First-principles data

Cu3CTe (Amm2) / PBEsol / density of states within about 0.2 eV of the Fermi level 0.523 states/eV per atom
Nd2BiO2 (I4/mmm) / PBEsol / density of states within about 0.2 eV of the Fermi level 2.226 states/eV per atom / spin polarisation near the Fermi level 93.48 % / largest spin moment on one atom 2.896 μB
ThAu2 (#191), pressurized to 3 GPa / PBEsol / density of states within about 0.2 eV of the Fermi level 0.608 states/eV per atom / shear modulus (Hill average) 47.11 GPa / Young's modulus (Hill average) 126.8 GPa / elastic constant C11 254.7 GPa / elastic constant C12 145.9 GPa / elastic constant C13 95.22 GPa
CrFeHgZn (P4mm), at 2 GPa / MS2 (remark: not the ground state) / density of states within about 0.2 eV of the Fermi level 0.568 states/eV per atom / mean Fermi velocity 3.314 10⁵ m/s / spin polarisation near the Fermi level -48.45 % / largest spin moment on one atom 3.241 μB
TiGeSi (#15) / WC / density of states within about 0.2 eV of the Fermi level 0.374 states/eV per atom
AuC6 (#191), pressurized to 3 GPa / r²SCAN+SOC / density of states within about 0.2 eV of the Fermi level 0.174 states/eV per atom
ZrNbIr2 (Amm2) / BLYP / density of states within about 0.2 eV of the Fermi level 0.724 states/eV per atom / mean Fermi velocity 3.461 10⁵ m/s
Al2Cu3 (#166), using the Co2Cu3 cell parameters / PBEsol / density of states within about 0.2 eV of the Fermi level 0.273 states/eV per atom
TaCo (#221) / SCAN (remark: not the ground state; doubtful) / density of states within about 0.2 eV of the Fermi level 0.327 states/eV per atom
HfTi2IrSi4 (#6), (001) biaxial strain, ε = -1.2% / PBE / density of states within about 0.2 eV of the Fermi level 0.502 states/eV per atom / energy relative to the unstrained cell 2.908 meV/atom / mean in-plane stress, positive in tension -2.439 GPa
GeGaSbSe4 (#119) / PW91 / density of states within about 0.2 eV of the Fermi level 0.318 states/eV per atom
Sb2O3 (P42/mcm) / PBE+D3(BJ) (remark: doubtful) / density of states within about 0.2 eV of the Fermi level 0.087 states/eV per atom
AgAuCuBi (P3m1), on the lattice of AgAuCuSn / PBE / density of states within about 0.2 eV of the Fermi level 0.316 states/eV per atom
Ag5CuSn2 (#25) / PBE / density of states within about 0.2 eV of the Fermi level 0.262 states/eV per atom
ReSSe (#186), pressurized to 2 GPa / PBE+D3(BJ) / density of states within about 0.2 eV of the Fermi level 0.706 states/eV per atom
SrGdCuO4 (#107) / PW91+U / density of states within about 0.2 eV of the Fermi level 0.259 states/eV per atom / spin polarisation near the Fermi level 0.83 % / largest spin moment on one atom 6.845 μB